Calculations on Pb2HfSnO6 (space group #123) with r2SCAN yield an electron band mass of 0.30 mₑ.
With r2SCAN+D3(BJ)-ATM, we obtain for carobbiite (potassium fluoride) (-1% [001] uniaxial strain) an electron band mass of 0.54 mₑ.
Calculations on ordered Ba0.5Ca0.5HfO3 (space group #123) (external pressure of 10 GPa) with r2SCAN yield an electron band mass of 0.48 mₑ.
Calculations on ordered In0.75Ga0.25Te0.5Se0.5 (space group #156) (-2% [1-100] uniaxial strain) with r2SCAN+D3(BJ) yield an electron band mass of 0.12 mₑ.
With PBEsol, we obtain for Ga5AlN6 (space group #146) an electron band mass of 0.20 mₑ.
Calculations on Mg4Se3Te (space group P3m1) with LDA yield an electron band mass of 0.17 mₑ.
Calculations on WMo3S6Se2 (space group Cm) (at 2 GPa) with PBE (remark: doubtful) yield an electron band mass of 0.56 mₑ.
Calculations on ordered PbZr0.5Ti0.5O3 (space group #25) ((001)-plane biaxial strain: -1%) with SCAN (remark: doubtful) yield an electron band mass of 0.51 mₑ.